Computed values

1. BaPd(010)/SrY2O4(100) interface, lattice match 3: r2SCAN+rVV10 (remark: this method failed a lab check: work of separation) separation work 0.751 J m⁻²
2. Fm-3m KI(110) on P3221 SiO2(01-11), fit 2: r2SCAN+rVV10 with HSE06 band edges valence band offset of the film with respect to the substrate 1.87 eV, conduction band offset of the film with respect to the substrate -1.28 eV